Calculated properties

Task: estimate the r²SCAN+U with independent particles and r²SCAN+U's gap result for Ni2V4O9 (Cc).
Answer: polarization-dependent absorption edge shift 0.02 eV, ε∞ (IPA) 12.23, α(589 nm) 4.17 per μm and theoretical maximum solar cell efficiency for a film 50 nm thick 7.0 %

Task: estimate the r²SCAN with independent particles and r²SCANh's gap result for ilmenite-type zinc metatitanate (gap: own, wavelength: 589, thickness: 500).
Answer: polarization-dependent absorption edge shift 0.10 eV, α(589 nm) 0.00 per μm, theoretical maximum solar cell efficiency for a film 500 nm thick 0.0 %, ε∞ (IPA) 4.97 and Abbe's number 22.9

Task: estimate the r²SCAN with independent particles and HSE06's gap result for lithium zirconium nitride (Li2ZrN2) (P-3m1) (gap: HSE06, wavelength: 589, thickness: 500).
Answer: polarization-dependent absorption edge shift 0.08 eV, α(589 nm) 0.00 per μm, theoretical maximum solar cell efficiency for a film 500 nm thick 0.8 %, ε∞ (IPA) 6.40 and Abbe's number 12.5

Q: What does r²SCAN+U with independent particles and r²SCAN+U's gap give for Mg2MnWO6 (R3)?
A: The polarization-dependent absorption edge shift is 0.00 eV, the ε∞ (IPA) is 4.86 and the α(589 nm) is 0.00 per μm.

Q: What does r²SCAN with independent particles and HSE06's gap give for Mg2SnSe4 (Pnma) (gap: HSE06, wavelength: 532, thickness: 500)?
A: The polarization-dependent absorption edge shift is 0.19 eV, the α(532 nm) is 0.00 per μm, the theoretical maximum solar cell efficiency for a film 500 nm thick is 13.7 % and the ε∞ (IPA) is 6.26.

Q: What does r²SCAN with independent particles and HSE06's gap give for Pr2O2Te (I4/mmm) (gap: HSE06, wavelength: 589, thickness: 500)?
A: The polarization-dependent absorption edge shift is 0.53 eV, the α(589 nm) is 0.00 per μm, the theoretical maximum solar cell efficiency for a film 500 nm thick is 3.8 % and the ε∞ (IPA) is 6.13.

Q: What does r²SCAN+rVV10 with independent particles and HSE06's gap give for Cu3TaTeSe2S (Cm)?
A: The polarization-dependent absorption edge shift is 0.12 eV, the ε∞ (IPA) is 7.45, the theoretical maximum solar cell efficiency for a film 500 nm thick is 5.6 % and the α(589 nm) is 0.00 per μm.

Q: What does r²SCAN with independent particles and r²SCANh's gap give for kesterite CZGS (gap: own, wavelength: 589, thickness: 500)?
A: The polarization-dependent absorption edge shift is 0.09 eV, the α(589 nm) is 3.36 per μm, the theoretical maximum solar cell efficiency for a film 500 nm thick is 23.9 % and the ε∞ (IPA) is 7.23.
Experiment gives Cu2ZnGeS4 (phase not stated) an electronic permittivity of 6.3 (Sellmeier extrapolation to infinite wavelength, spectroscopic ellipsometry).

Q: What does r²SCAN+rVV10 with independent particles and HSE06's gap give for ordered CuAlTe1.5Se0.5 (C2)?
A: The polarization-dependent absorption edge shift is 0.13 eV, the ε∞ (IPA) is 7.68, the theoretical maximum solar cell efficiency for a film 500 nm thick is 17.0 % and the α(589 nm) is 0.35 per μm.

Q: What does r²SCAN with independent particles and HSE06's gap give for half-Heusler NbRuSb?
A: The polarization-dependent absorption edge shift is 0.00 eV and the ε∞ (IPA) is 17.59.

Q: What does r²SCAN with independent particles and HSE06's gap give for InSe2 (C2/m)?
A: The polarization-dependent absorption edge shift is 0.16 eV, the ε∞ (IPA) is 9.71, the theoretical maximum solar cell efficiency for a film 500 nm thick is 13.8 % and the α(589 nm) is 15.02 per μm.

Q: What does r²SCAN with independent particles and HSE06's gap give for Sr2Cu2ZrSe5 (C2/m) (gap: HSE06, wavelength: 589, thickness: 500)?
A: The polarization-dependent absorption edge shift is 0.29 eV, the α(589 nm) is 4.97 per μm, the theoretical maximum solar cell efficiency for a film 500 nm thick is 17.8 % and the ε∞ (IPA) is 8.73.

Q: What does r²SCAN+rVV10 with independent particles and HSE06's gap give for KGa3 (I-4m2)?
A: The polarization-dependent absorption edge shift is 0.14 eV, the ε∞ (IPA) is 24.33, the theoretical maximum solar cell efficiency for a film 500 nm thick is 15.7 % and the α(589 nm) is 46.23 per μm.

Task: estimate the r²SCAN+rVV10 with independent particles and HSE06's gap result for β-tantalum oxide nitride (gap: HSE06, wavelength: 450, thickness: 500).
Answer: polarization-dependent absorption edge shift 0.24 eV, α(450 nm) 0.00 per μm, theoretical maximum solar cell efficiency for a film 500 nm thick 1.4 %, ε∞ (IPA) 7.19 and Abbe's number 16.8

Task: estimate the r²SCAN+U with independent particles and HSE06's gap result for Ti2VO5 (C2/c) (gap: HSE06, wavelength: 589, thickness: 30).
Answer: polarization-dependent absorption edge shift 0.13 eV, α(589 nm) 29.21 per μm, theoretical maximum solar cell efficiency for a film 30 nm thick 19.72 % and ε∞ (IPA) 8.29

Task: estimate the r²SCAN+U with independent particles and HSE06's gap result for Ca2V3O8 (C2/m) (gap: HSE06, wavelength: 589, thickness: 50).
Answer: polarization-dependent absorption edge shift 0.35 eV, α(589 nm) 0.00 per μm, theoretical maximum solar cell efficiency for a film 50 nm thick 2.8 % and ε∞ (IPA) 4.52

Q: What does r²SCAN+rVV10 with independent particles and HSE06's gap give for indium(II) sulfide (InS) (P63/mmc)?
A: The polarization-dependent absorption edge shift is 1.36 eV, the ε∞ (IPA) is 6.53, the theoretical maximum solar cell efficiency for a film 500 nm thick is 24.5 % and the α(589 nm) is 2.13 per μm.

Task: estimate the r²SCAN+U with independent particles and r²SCAN+U's gap result for Gd2MoO6 (C2/c).
Answer: polarization-dependent absorption edge shift 0.09 eV, ε∞ (IPA) 5.12, α(589 nm) 0.00 per μm and theoretical maximum solar cell efficiency for a film 50 nm thick 1.7 %

Task: estimate the r²SCAN+U with independent particles and r²SCAN+U's gap result for FeV2O6 (C2/c).
Answer: polarization-dependent absorption edge shift 0.03 eV, ε∞ (IPA) 5.45, α(589 nm) 3.48 per μm and theoretical maximum solar cell efficiency for a film 50 nm thick 11.2 %

Task: estimate the r²SCAN+rVV10 with independent particles and HSE06's gap result for chalcopyrite cadmium silicon diphosphide.
Answer: polarization-dependent absorption edge shift 0.01 eV, ε∞ (IPA) 9.16 and α(589 nm) 0.00 per μm

Q: What does r²SCAN+U with independent particles and HSE06's gap give for A-site-ordered perovskite NdCu3Fe4O12 (gap: HSE06, wavelength: 589, thickness: 50)?
A: The polarization-dependent absorption edge shift is 0.00 eV, the α(589 nm) is 2.95 per μm, the theoretical maximum solar cell efficiency for a film 50 nm thick is 18.2 % and the ε∞ (IPA) is 8.06.

Task: estimate the r²SCAN with independent particles and G0W0's gap result for Mg3NiO4 (Pm-3m) (gap: G0W0, wavelength: 248, thickness: 500).
Answer: polarization-dependent absorption edge shift 0.00 eV, α(248 nm) 81.03 per μm, theoretical maximum solar cell efficiency for a film 500 nm thick 0.0 %, ε∞ (IPA) 3.48 and Abbe's number 27.7

Task: estimate the r²SCAN+U with independent particles and r²SCAN+U's gap result for Dy2VO5 (Pnma) (gap: own, wavelength: 589, thickness: 50).
Answer: polarization-dependent absorption edge shift 0.02 eV, α(589 nm) 0.00 per μm, theoretical maximum solar cell efficiency for a film 50 nm thick 2.2 % and ε∞ (IPA) 4.46

Q: What does r²SCAN with independent particles and G0W0's gap give for antiperovskite Sr3SbN (gap: G0W0, wavelength: 193, thickness: 500)?
A: The polarization-dependent absorption edge shift is 0.00 eV, the α(193 nm) is 149.19 per μm, the theoretical maximum solar cell efficiency for a film 500 nm thick is 27.6 % and the ε∞ (IPA) is 7.29.

Q: What does r²SCAN+rVV10 with independent particles and r²SCAN+rVV10's gap give for ZrO2 (P42/nmc) (gap: own, wavelength: 589, thickness: 500)?
A: The polarization-dependent absorption edge shift is 0.38 eV, the α(589 nm) is 0.00 per μm, the theoretical maximum solar cell efficiency for a film 500 nm thick is 0.0 %, the ε∞ (IPA) is 5.12 and the Abbe's number is 29.0.
In the lab, it shows an electronic permittivity of 4.9 (tetragonal, average over directions).

Task: estimate the r²SCAN+U with independent particles and r²SCAN+U's gap result for CaFe3Ti4O12 (Im-3).
Answer: polarization-dependent absorption edge shift 0.00 eV, ε∞ (IPA) 6.28, α(589 nm) 5.35 per μm and theoretical maximum solar cell efficiency for a film 50 nm thick 10.0 %

Task: estimate the r²SCAN with independent particles and HSE06's gap result for perovskite YGaO3 (Pnma) (gap: HSE06, wavelength: 589, thickness: 500).
Answer: polarization-dependent absorption edge shift 0.17 eV, α(589 nm) 0.00 per μm, theoretical maximum solar cell efficiency for a film 500 nm thick 0.0 %, ε∞ (IPA) 3.89 and Abbe's number 50.0

Q: What does r²SCAN+D4 with independent particles and HSE06's gap give for Sb2Te2S (R-3m)?
A: The polarization-dependent absorption edge shift is 0.14 eV, the theoretical maximum solar cell efficiency for a film 500 nm thick is 12.4 %, the ε∞ (IPA) is 24.18 and the α(589 nm) is 68.06 per μm.

Task: estimate the r²SCAN with independent particles and HSE06's gap result for orthorhombic silver aluminum oxide (gap: HSE06, wavelength: 589, thickness: 500).
Answer: polarization-dependent absorption edge shift 0.20 eV, α(589 nm) 0.00 per μm, theoretical maximum solar cell efficiency for a film 500 nm thick 6.3 % and ε∞ (IPA) 3.54

Task: estimate the r²SCAN with independent particles and HSE06's gap result for Cd3ZnTe4 (I-42m).
Answer: polarization-dependent absorption edge shift 0.02 eV, ε∞ (IPA) 7.19, theoretical maximum solar cell efficiency for a film 500 nm thick 24.5 % and α(589 nm) 3.12 per μm

Task: estimate the r²SCAN+U with independent particles and r²SCAN+U's gap result for Cu2NiSiO5 (C2/m).
Answer: polarization-dependent absorption edge shift 0.10 eV, ε∞ (IPA) 4.06, α(589 nm) 0.64 per μm and theoretical maximum solar cell efficiency for a film 30 nm thick 6.24 %

Q: What does r²SCAN with independent particles and HSE06's gap give for LaMnN3 (C2/m)?
A: The polarization-dependent absorption edge shift is 0.12 eV, the ε∞ (IPA) is 8.97, the theoretical maximum solar cell efficiency for a film 30 nm thick is 7.2 % and the α(589 nm) is 0.00 per μm.